| formula | case | method | remark | E_vac − E_F [eV] |
|---|---|---|---|---|
| ZrSeTe | 2D slab, uniaxial ΔL/L_0 = -1% along the in-plane direction orthogonal to a shortest lattice vector | DFT (LDA) | - | 5.12 |
| ReSSe | 2D slab | vdW-DF-C09 | doubtful | 4.42 |
| ordered Ta₀.₅Nb₀.₅SSe | 2D slab, uniaxial strain ε_xx = +2%, x ∥ shortest lattice vector | DFT-PBE | - | 4.97 |
| WNbS₂Se₂ | 2D slab, ε_biax = -0.75% in plane | r2SCAN+rVV10 | - | 5.79 |